First-principles data

formula, space group, system, theory, E_vac − E_CBM [eV]
Ac2SiBr2, #164, "isolated sheet, 2-layer stack", HISS, 4.04
InGa4As5, I-4m2, "(100) surface, 4.1 Å film", GGA-PBEsol, 3.83